Within r2SCAN, K4GeO4 (space group P-1) is found to have a vibrational frequency with the highest IR intensity of 654 cm⁻¹, an integrated IR intensity (strongest peak) of 542 km/mol, a total intensity of the IR-active modes of 3161 km/mol and a maximum polar-mode LO frequency ω_LO of 733 cm⁻¹.
Zn2Ge3O8 (space group C2/m) (temp. 300 K) was studied in r2SCAN, where its a-axis lattice thermal conductivity equals 9.5 W/(m K), its κ_L along b equals 9.6 W/(m K) and its lattice thermal conductivity along the c axis equals 13 W/(m K).
Within r2SCAN + spin-orbit coupling, Ir2CaGe2 (space group I4/mmm) (remark: The undoped crystal's own electrons and holes change the coefficient by 10 μV/K or more up to 10²¹ per cm³ at 300 K, up to 10²¹ at 600 K and up to 10²¹ at 900 K, and the second set's often at heavier doping and lower temperature too. Those values, of which some even have their sign reversed, hang on the overlap, and on giving electrons and holes the same relaxation time) is found to have an intrinsic Seebeck coefficient along the a axis at room temperature of -1 μV/K, an intrinsic Seebeck coefficient along the a axis at 600 K of -2 μV/K, an intrinsic Seebeck coefficient along the a axis at 900 K of -2 μV/K, a c-axis Seebeck coefficient α_c (undoped, T = 300 K) of 0 μV/K, a c-axis Seebeck coefficient α_c (undoped, T = 600 K) of -1 μV/K and a c-axis Seebeck coefficient α_c (undoped, T = 900 K) of -2 μV/K.
La2MgNiO6 (space group R-3) was studied in r2SCAN+U, where its F_vib(50 K) equals 64 meV/atom, its F_vib(100 K) equals 63 meV/atom, its F_vib(200 K) equals 53 meV/atom, its F_vib(298 K) equals 37 meV/atom, its F_vib(600 K) equals -51 meV/atom and its F_vib(1000 K) equals -223 meV/atom.
Within HSE06, monazite CrLaO4 is found to have an ion-clamped dielectric constant of 4.24, a n of 2.06, a birefringence of 0.136, a R (below E_g) of 0.120 and an electronic contribution to the polarizability of 10.2 Å³ per formula unit.
Within r2SCAN, Sr2ScF7 (space group P21/c) is found to have a Sr a-axis RMS displacement at 298 K of 0.093 angstrom, a r.m.s. amplitude of vibration of strontium parallel to the b axis at 298 K of 0.083 angstrom, a 298 K rms displacement ⟨u_c²⟩^(1/2) of strontium atoms of 0.082 angstrom, a Sc a-axis RMS displacement at 298 K of 0.078 angstrom, a r.m.s. amplitude of vibration of scandium parallel to the b axis at 298 K of 0.075 angstrom and a 298 K rms displacement ⟨u_c²⟩^(1/2) of scandium atoms of 0.076 angstrom.
CB electrons in YbB6 (space group Pm-3m) was studied in r2SCAN + spin-orbit coupling (remark: The undoped crystal's own electrons and holes change the coefficient by 10 μV/K or more up to 10²¹ per cm³ at 300 K, up to 10²¹ at 600 K and up to 10²¹ at 900 K, and the second set's often at heavier doping and lower temperature too. Those values hang on the gap, and on giving electrons and holes the same relaxation time. r2SCAN usually makes a gap too narrow), where its (PF/τ)_max (300 K) equals 41 ×10¹⁰ W/(m K² s), its (PF/τ)_max (600 K) equals 74 ×10¹⁰ W/(m K² s) and its (PF/τ)_max (900 K) equals 97 ×10¹⁰ W/(m K² s).
Within r2SCAN, FeScGe (space group P-62m) is found to have a phonon band centre of 188 cm⁻¹, a Debye temperature Θ_D based on the mean phonon frequency ⟨ω⟩ of 361 K, a maximum phonon gap width Δω_max of 19 cm⁻¹, a zero-point energy of 35.0 meV/atom and a specific heat at constant volume at 298 K of 0.401 J/(g K).
Within HSE06, Mg4Te3Se (space group P-4m2) is found to have an ion-clamped dielectric constant of 4.79, a n of 2.19, a birefringence of 0.005, a R (below E_g) of 0.139 and an electronic contribution to the polarizability of 33.5 Å³ per formula unit.
Within HSE06, MoY3O6 (space group R-3) is found to have an ion-clamped dielectric constant of 3.91, a n of 1.98, a birefringence of 0.019, a R (below E_g) of 0.108 and an electronic contribution to the polarizability of 16.7 Å³ per formula unit.
AlNaK2P2 (space group Ibam) was studied in r2SCAN and r2SCAN+rVV10, where its maximum polar-mode LO frequency ω_LO equals 402 cm⁻¹.
elpasolite YNaCs2F6 (space group Fm-3m) was studied in r2SCAN, where its mean atomic volume equals 18 A^3/atom.
ZrCu4Te4 (space group I-42m) was studied in r2SCAN and r2SCAN+rVV10 (remark: signs depend on the cell's orientation), where its electronic contribution to the electro-optic coefficient r63 equals 3.23 pm/V and its electronic contribution to the electro-optic coefficient r41 equals 3.14 pm/V.
Within r2SCAN, Ca3SF3 (space group R-3) (temp. 600 K) is found to have a κ_ph of 2.3 W/(m K), a lattice thermal conductivity κ_pure of isotopically pure material of 2.3 W/(m K), a phonon thermal conductivity κ_ph in grains of size 100 nm of 2.0 W/(m K), a thermal diffusivity of the lattice of 1.0 mm²/s, a ρc_v of 2.22 MJ/(m³ K) and an anharmonic phonon line width in % of frequency (heat-capacity-weighted average) of 6.2.
In2Ba3O5Se (space group P4/mmm) was studied in r2SCAN, where its one-dimensional rms displacement of Ba atoms at 0 K equals 0.040 angstrom, its one-dimensional rms displacement of In atoms at 0 K equals 0.033 angstrom, its one-dimensional rms displacement of O atoms at 0 K equals 0.070 angstrom and its one-dimensional rms displacement of Se atoms at 0 K equals 0.050 angstrom.
Sr2Sb2O2Se3 (space group C2/m) was studied in r2SCAN + spin-orbit coupling (remark: The undoped crystal's own electrons and holes change the coefficient by 10 μV/K or more up to 10¹⁸ per cm³ at 900 K, and the second set's often at heavier doping and lower temperature too. Those values hang on the gap, and on giving electrons and holes the same relaxation time. r2SCAN usually makes a gap too narrow. HSE06 gives these bands a gap of 1.12 eV), where its intrinsic conductivity per unit relaxation time (σ/τ) at T = 600 K equals 0.0012 ×10¹⁸ per Ω m s and its intrinsic conductivity per unit relaxation time (σ/τ) at T = 900 K equals 0.042 ×10¹⁸ per Ω m s.
Electrons in YBi(BO3)2 (space group R-3) was studied in r2SCAN + spin-orbit coupling, where its S (900 K, doping 1e+18 cm⁻³) equals -785 μV/K, its S (900 K, doping 1e+19 cm⁻³) equals -587 μV/K, its S (900 K, doping 1e+20 cm⁻³) equals -389 μV/K and its S (900 K, doping 1e+21 cm⁻³) equals -191 μV/K.
Within r2SCAN, HgCu2SiSe4 (space group Pmn21) is found to have a maximum polar-mode LO frequency ω_LO of 417 cm⁻¹.
Within r2SCAN, Al9Ni2Ba (space group P6/mmm) is found to have a superconducting transition temperature for μ* = 0.10 of 0.99 K and a superconducting transition temperature for μ* = 0.16 of 0.16 K.
Within r2SCAN, matteuccite (NaHSO4·H2O) is found to have an effective e_33 along the optimum direction of 0.37 C/m2, a largest longitudinal piezoelectric charge coefficient of 9.6 pC/N, a largest shear piezoelectric strain coefficient of 14.7 pC/N, a magnitude of d_h of 6.2 pC/N, a highest longitudinal piezoelectric coefficient g of 172 mV m/N and a max. thickness-mode k² of 5.2 %.
InBiTe3 (space group P21/m) was studied in r2SCAN and r2SCAN+rVV10, where its static dielectric constant equals 28.
Ca3SiO (space group Imma) was studied in r2SCAN, where its average longitudinal optical (LO) phonon energy equals 36 meV.
Zn2GeS4 (space group I-42m) (temp. 300 K) was studied in r2SCAN, where its phonon frequency at 50% of cumulative κ_lat (grain size 100 nm) equals 60 cm⁻¹ and its phonon frequency at 90% of cumulative κ_lat (grain size 100 nm) equals 93 cm⁻¹.
ZrPbO3 (space group Cm) was studied in r2SCAN, where its energy above the convex hull equals 38 meV/atom, its cohesive energy (E_coh) equals 6.11 eV atom⁻¹, its mass per unit volume equals 7.89 g/cm³ and its heat of formation with spin-orbit effects included equals -2.645 eV atom⁻¹. Experimentally, ZrPbO3 (Pbam) has a density of 8.3 g/cm³.